Calculated properties

Compound; Symmetry; Case; Theory; Remark; Result
HfSTe; #12; -; rev-vdW-DF2; -; cell volume per atom 26.6 Å³/atom
Hf2PtAl; Pmmm; -; PBEsol; -; cell volume per atom 17.7 Å³/atom
In2Te3; -; isolated sheet, parallel-stacked bilayer, Te on top of In; LDA; -; theoretical energy gap 0.00 eV
TiS2; -; isolated sheet; HSE03; -; conduction band minimum below the vacuum level 5.55 eV
HfGeSi4C6; #156; SL with (m, n) = (1, 1); GFN1-xTB (tight binding); doubtful; harmonic average of the effective mass of holes over crystal directions 1.995 m0
ordered GaTe0.5Se0.5; -; isolated sheet; PBE+D3(BJ); doubtful; conduction band minimum below the vacuum level 4.17 eV
ordered Sn0.5Ge0.5S0.25Se0.25Te0.5; #6; SL with (m, n) = (4, 4); r²SCAN+rVV10; doubtful; electron effective mass m* 0.26 m0
VS2; -; isolated sheet, 180°-twisted bilayer, S-on-V stacking; PBE+D3(BJ); -; work function φ 5.96 eV
HgInNaSr; #129; SL with (m, n) = (1, 1); r²SCAN+SOC; -; near-Fermi-level density of states (DOS, window half-width ≈ 0.4 eV) 0.553 states/eV per atom
ordered Ta0.25Nb0.75As0.5P0.5; #25; -; PBEsol; -; formation enthalpy -0.88 eV per atom
ordered Zr0.5Ti0.5Si; #31; -; PBEsol; -; near-Fermi-level density of states (DOS, window half-width ≈ 0.4 eV) 0.367 states/eV per atom
OsAsP; P2/m; 1 + 1 superlattice; PBEsol; -; formation enthalpy -0.38 eV per atom
CdPb3Te2Se2; #11; SL with (m, n) = (2, 2); PBEsol; -; cell volume per atom 29.2 Å³/atom
TaScO4; #65; -; SevenNet-l3i5+D3(BJ) (machine-learned potential); -; "arithmetic mean of the Voigt and Reuss shear moduli 87.40 GPa; E_VRH 229.3 GPa; max. Γ phonon freq. (computed cell) 804.3 cm⁻¹"
Co2Mg2N; #123; -; PBE; not the ground state; "near-Fermi-level density of states (DOS, window half-width ≈ 0.4 eV) 0.705 states/eV per atom; electron spin polarization in an energy window around E_F -30.83 %; largest local magnetic moment (spin contribution) 1.508 Bohr magnetons"
CsCl-type AuMg; -; -; PBE; -; near-Fermi-level density of states (DOS, window half-width ≈ 0.4 eV) 0.282 states/eV per atom
GaS; -; isolated sheet, two monolayers stacked with a 180° twist, sulfur above sulfur; PBE+D3(BJ); -; interlayer binding energy of the bilayer 0.187 J/m2
InSe; -; sheet, two layers, parallel, Se over Se; MACE-MPA-0+D3(BJ) (machine-learned potential); -; interlayer binding energy of the bilayer 0.163 J/m2
RhPdCu6N2; #123; SL with (m, n) = (1, 1); BLYP; doubtful; near-Fermi-level density of states (DOS, window half-width ≈ 0.4 eV) 0.454 states/eV per atom
Cd3STe2; #44; -; PBEsol; -; "density ρ 5.619 g cm⁻³; mean NN distance 2.625 angstrom; lattice parameter a 4.438 angstrom; b 13.33 angstrom; c-axis length 6.239 angstrom; mean nearest-neighbour (NN) distance of tellurium for a coordination number of 4 2.801 angstrom"
In2SeS; -; sheet, two layers, turned 180°, Se over In; PBE+D3(BJ); doubtful; conduction band minimum below the vacuum level 4.85 eV
MoZr2; #69; -; RPBE; doubtful: it includes the strain energy of another functional's geometry; formation enthalpy 0.08 eV per atom
In2GaAs2Sb; P3m1; -; PBEsol; -; formation enthalpy -0.17 eV per atom
Ca2Sr2As2O; #35; SL with (m, n) = (2, 2); r2SCAN; -; electron effective mass m* 0.30 m0